According to DFT-PBEsol, CaK₂Se₂ (calcium potassium selenide) [P-3m1] (+1.6% biaxial strain parallel to (10-10)) has an energy relative to the unstrained structure of 1.150 meV atom⁻¹ and a ⟨σ∥⟩ (tension positive) of 0.520 GPa. According to MEAM (force field), intermetallic MnFeCo₆ [Cmmm] (remark: without LO-TO splitting) has a highest Γ-point phonon frequency of 276 cm-1. At the DFT-PBEsol level, Hf3TiFe4 [P4/mmm] shows a near-Fermi-level density of states (DOS, window half-width ≈ 0.2 eV) of 0.429 states/eV per atom, a Hill shear modulus of 86.31 GPa, an isotropic Young's modulus in the Voigt–Reuss–Hill (VRH) scheme of 225.2 GPa, an elastic stiffness coefficient c11 of 361.2 GPa, an elastic stiffness coefficient c12 of 104.2 GPa and an elastic stiffness coefficient c13 of 108.7 GPa. According to DFT-r2SCAN, Nb₄ZnC₂As [P-6m2] (-1.5% biaxial strain parallel to (0001)) has a volume per atom of 14.2 Å3/atom. At the PET-OMat-S (machine-learned potential) level, ordered PbGeS₀.₅Se₁.₅ [Cmmm] shows an incompressibility of 51 GPa. At the r²SCAN-L level, intermetallic HfFeRhIn [F-43m] shows a volume per atom of 15.9 Å3/atom. According to DFT-r2SCAN, LiTaTe₂ (lithium tantalum telluride) [P6₃/mmc] has an E_form of -0.65 eV atom⁻¹. At the DFT-PBEsol level, intermetallic Ta₂Zn [Fmmm] shows a lattice parameter a of 3.522 angstrom, a unit-cell parameter b of 4.305 angstrom, a c-axis length of 13.05 angstrom, a D_calc of 14.35 g/cm³ and a mean NN distance of 2.764 angstrom. According to DFT-r2SCAN, intermetallic Mg₃Y₃Au₂Cu [P-62m] (+1.2% biaxial strain parallel to (11-20)) has a near-Fermi-level density of states (DOS, window half-width ≈ 0.2 eV) of 0.721 states/eV per atom, an energy relative to the unstrained structure of 1.977 meV atom⁻¹ and a ⟨σ∥⟩ (tension positive) of 1.193 GPa. At the DFT-HSE06 level, CdAlBSnO₆ [R3] (remark: doubtful: it includes the strain energy of another functional's geometry) shows an E_form of -2.00 eV atom⁻¹. At the DFT-r2SCAN level, WRe₃P₆Sb₂ [Cm] shows a D_calc of 9.833 g/cm³, a mean NN distance of 2.372 angstrom, a lattice parameter a of 11.51 angstrom, a unit-cell parameter b of 3.128 angstrom, a c-axis length of 11.00 angstrom and a lattice angle β of the conventional cell of 91.45 °. At the DFT-r2SCAN level, intermetallic Ta₈Nb₂Pd [C2/m] (+1.6% [010] uniaxial strain, lateral dimensions fixed) shows a mean NN distance of 2.850 angstrom, a smallest first-neighbour distance of niobium of 2.853 angstrom and a maximum distance from Nb to its first-shell neighbors of 2.863 angstrom. According to DFT-PBEsol, Mg₂Sc₂O₅ (magnesium scandium oxide) [P6₃/mmc] (uniaxially strained by -4.5% along [1-100]) has a calculated Eg of 2.74 eV. At the DFT-r2SCAN level, Nb2AlN [P63/mmc] shows a D_calc of 6.754 g/cm³, a mean NN distance of 2.356 angstrom, a lattice parameter a of 2.986 angstrom, a c-axis length of 14.45 angstrom and a mean bond length between the Nb site and its 3 nearest neighbours of 2.196 angstrom. At the PET-OMat-S (machine-learned potential) level, RuZrWN₂ (ruthenium zirconium tungsten nitride) [R3m] shows an elastic stiffness coefficient c11 of 331.8 GPa, an elastic stiffness coefficient c12 of 221.0 GPa, an elastic stiffness coefficient c13 of 190.8 GPa, an elastic stiffness coefficient c33 of 381.6 GPa and an elastic stiffness coefficient c44 of 4.00 GPa. According to PET-MAD-S 1.6 (machine-learned potential), CsY₂TlTe₄ (cesium yttrium thallium telluride) [P-6m2] has a wavenumber of the lowest-lying optical phonon at the Brillouin zone centre (negative if imaginary) of 28.37 cm-1. According to DFT-HSE06, RuAsTe [P2₁] has an average electron effective mass of 2.43 m₀. According to SCAN, HfTa2Se4 [C2/m] (remark: doubtful: it includes the strain energy of another functional's geometry) has an E_form of -0.91 eV atom⁻¹. According to r²SCAN+SOC, V₂Ta₃Si₄ (vanadium tantalum silicide) [P2₁/c] has a calculated Eg of 0.00 eV. According to MS-B86bl, TiPtSe2Te2 [P3m1] (+3% uniaxial strain along [1-100]) has a near-Fermi-level density of states (DOS, window half-width ≈ 0.2 eV) of 0.353 states/eV per atom. At the r²SCAN+D3(BJ) level, C₄H₁₆Cl₆N₂Pt [Immm] (external pressure of 4 GPa) shows an average electron effective mass of 1.06 m₀. According to DFT-r2SCAN, intermetallic TiCo₂Ni [I-4m2] (remark: doubtful) has a magnetic moment per atom of 0.59 μB per atom. According to PET-OMAD-S (machine-learned potential), InGa₃Al₃Sb₇ (indium gallium aluminum antimonide) [R3m] has a wavenumber of the lowest-lying optical phonon at the Brillouin zone centre (negative if imaginary) of 24.47 cm-1. According to PBEsol+DMFT, MnAg3 [P4/mmm] (+3.6% shear strain between [110] and [001]) has a largest persistent d-electron local moment in the paramagnet of 3.852 μ_B and a max. instantaneous d moment of 3.910 μ_B.